Calculated properties

Cu9Ca2Sr in R-3m
functional: r2SCAN
average volume per atom: 16.3 A^3/atom

Zn3NiSr2Ge4 in P-4m2
functional: r2SCAN
average volume per atom: 19.4 A^3/atom

Zr5O2N5 in Cm
functional: r2SCAN
average volume per atom: 12.0 A^3/atom

RhScPm2O6 in P21/c
functional: r2SCAN
average volume per atom: 12.4 A^3/atom

InTiVF6 in C2/c
functional: r²SCAN+U
average volume per atom: 17.0 A^3/atom

SrPbSiS4 in P21/m
functional: r²SCAN+rVV10
average volume per atom: 24.1 A^3/atom

Al3Au4Ca2 in Cmce
functional: r2SCAN
average volume per atom: 19.5 A^3/atom

ordered Hf0.75Zr0.25As0.5P0.5 in P3m1
functional: r2SCAN
average volume per atom: 18.9 A^3/atom

Na4P2Se6 in C2/m
functional: r²SCAN+rVV10
average volume per atom: 25.4 A^3/atom

SnAlPt2Ca in P4/nmm
functional: r2SCAN
average volume per atom: 20.2 A^3/atom

GaBa2Ge3 in Fmmm
functional: r2SCAN
average volume per atom: 27.9 A^3/atom

NpScSrO6 in P-31c
functional: r2SCAN
average volume per atom: 15.3 A^3/atom

Al2Au9Sr in I41/amd
functional: r2SCAN
average volume per atom: 18.9 A^3/atom

La2Mn2Co15 in R-3m
functional: r2SCAN
average volume per atom: 13.4 A^3/atom

Ga3Ir4MnLa2 in P-4m2
functional: r2SCAN
average volume per atom: 18.9 A^3/atom

Ba2GeO4 in Pnma
functional: r2SCAN
average volume per atom: 19.7 A^3/atom

ErCd2 in P6/mmm
functional: r2SCAN
average volume per atom: 23.6 A^3/atom

Zn4Rh2Ba3 in C2/m
functional: r2SCAN
average volume per atom: 26.4 A^3/atom

TmCoGe in Pnma
functional: r2SCAN
average volume per atom: 17.0 A^3/atom

SrSn2 in Fd-3m
functional: r2SCAN
average volume per atom: 30.3 A^3/atom

RhNi2Nb2 in P4/mbm
functional: r2SCAN
average volume per atom: 14.1 A^3/atom

Sc6NiP2 in P-62m
functional: r2SCAN
average volume per atom: 18.9 A^3/atom

MoNi6Zn in Pmm2
functional: r2SCAN
average volume per atom: 11.3 A^3/atom

RbNiC2N2Br in I4/mmm
functional: r2SCAN
average volume per atom: 20.6 A^3/atom